First-principles data

formula & symmetry & case & method & remark & result & measured \\
\hline
Mo$_{3}$Rh & Pm$\bar{3}$n & - & PET-OMAD-S (machine-learned potential) & - & polycrystalline longitudinal elastic wave velocity v$_{l}$ 5.927 km s⁻¹; polycrystalline transverse sound velocity 2.878 km s⁻¹; Debye temperature (elastic) 391.1 K & - \\
ZnIn$_{2}$SnN$_{4}$ & I$\bar{4}$ & - & DFT (PBEsol) & doubtful & average lattice thermal conductivity at 300 K 47.44 W/mK; c-axis lattice thermal conductivity at 300 K 44.11 W/mK; mean κ$_{lat}$ of the monoisotopic crystal at T = 300 K 51.46 W/mK & - \\
NiAs-type MgS & - & - & HSE06 hybrid DFT & - & calculated minimum vertical band gap 4.696 eV & - \\
Ru$_{2}$TiAl$_{3}$ & Amm2 & - & r2SCAN meta-GGA & - & electronic DOS in a window of about ±0.4 eV centered on the Fermi energy 0.540 states/eV per atom; maximum phonon frequency at Γ (simulation cell) 409.1 1/cm; alloy formation enthalpy from the I4/mmm parent compounds RuAl$_{2}$ and RuTi$_{2}$ 38.84 meV atom⁻¹ & - \\
Y$_{2}$O$_{2}$Te & I4/mmm & - & DFT-LDA & - & V/N 18.1 A^3/atom & - \\
SrBe2PAs & I4mm & - & r2SCAN meta-GGA & - & V/N 17.7 A^3/atom & - \\
In$_{4}$BiSb$_{3}$ & P$\bar{4}$3m & +1.6% uniaxial strain parallel to [001] & HSE06 hybrid DFT & - & calculated band gap 0.00 eV & - \\
MoMn$_{2}$O$_{6}$ & P$\bar{3}$1m & - & r2SCAN meta-GGA & - & theoretical density 5.652 g/cm^3; mean distance to the closest neighbouring atom 1.924 Å; a 4.841 Å; length of lattice vector c 4.369 Å; average distance from the Mo site to its 6 nearest neighbors 1.988 Å & - \\
Zn$_{2}$Sb & P6$_{3}$/mmc & - & DFT-LDA & - & formation enthalpy 0.15 eV per atom & - \\
monoclinic Cu2GeS3 & Cc & +1.5% biaxial strain in the (010) plane, other dimensions held & r2SCAN meta-GGA & - & frequency of the lowest Γ-point optical mode (negative values denote imaginary frequencies) 67.96 1/cm & - \\
NbPt$_{2}$ & I4/mmm & - & r2SCAN meta-GGA & - & electronic DOS in a window of about ±0.2 eV centered on the Fermi energy 0.432 states/eV per atom; mean Fermi velocity ⟨v$_{F}$⟩ 5.096 10⁵ m/s; Voigt–Reuss–Hill shear modulus 76.75 GPa; Hill-averaged Young's modulus 209.3 GPa; elastic stiffness c11 305.1 GPa; elastic stiffness c12 267.2 GPa & - \\
NiS & F-43m & - & DFT (PBEsol) & - & polycrystalline longitudinal elastic wave velocity v$_{l}$ 5.525 km s⁻¹; polycrystalline transverse sound velocity 1.960 km s⁻¹; Debye temperature (elastic) 267.0 K & NiS (phase not stated): Debye temperature = 287 K (calorimetric, from heat capacity near 40 K, apparently counted per formula unit rather than per atom) \\
GaPSiSe & P3m1 & - & rev-vdW-DF2 & - & bulk modulus B 35 GPa & - \\
MnAl$_{5}$ & P$\bar{6}$2m & - & PET-OMat-S (machine-learned potential) & - & formation enthalpy -0.14 eV per atom & - \\
BaAcGaO$_{4}$ & I4mm & - & DFT (PBEsol) & - & bulk modulus B 136 GPa & - \\
CdHg$_{3}$Zn$_{2}$Se$_{6}$ & P1 & - & r2SCAN meta-GGA & doubtful: two programs disagree under PBEsol & V/N 26.9 A^3/atom & - \\
CdZn$_{2}$S$_{3}$ & I$\bar{4}$m2 & - & r2SCAN meta-GGA & - & electron band mass 0.18 mₑ & - \\
Hg4Cu4As3P & I4mm & - & HSE06 hybrid DFT & - & formation enthalpy 0.11 eV per atom & - \\
Ca$_{2}$Sn$_{2}$SbP & P4mm & - & PET-MAD-S 1.6 (machine-learned potential) & - & elastic stiffness c44 17.01 GPa; Voigt-Reuss-Hill Poisson ratio ν$_{VRH}$ 0.267; polycrystalline longitudinal elastic wave velocity v$_{l}$ 3.977 km s⁻¹; polycrystalline transverse sound velocity 2.243 km s⁻¹; Debye temperature (elastic) 243.0 K & - \\
Al$_{2}$NP & Pmc2$_{1}$ & 8 GPa & DFT-LDA & - & calculated band gap 0.59 eV & - \\
ScPO4 & P2/c & - & DFT (PBEsol) & - & m$_{h}$* (harmonic average over directions) 1.873 mₑ; Voigt–Reuss–Hill shear modulus 83.85 GPa; Hill-averaged Young's modulus 221.3 GPa; Voigt-Reuss-Hill Poisson ratio ν$_{VRH}$ 0.320; polycrystalline longitudinal elastic wave velocity v$_{l}$ 8.699 km s⁻¹ & - \\
PbZn3S4 & P-43m & - & PET-OMat-S (machine-learned potential) & - & bulk modulus B 55 GPa & - \\
LiYSe2 & I41/amd & - & DFT (PBEsol) & - & calculated minimum vertical band gap 1.396 eV & - \\
ScGaAlN3 & P3m1 & -0.5% uniaxial strain along [1-100] & PET-OMat-S (machine-learned potential) & - & V/N 9.9 A^3/atom & - \\